First-principles data

## RhCo2RbCl8 in R-3
r²SCAN+U+rVV10 results
opposite-spin valence band edge below the VBM: 0.00 eV
opposite-spin conduction band edge above the CBM: 0.12 eV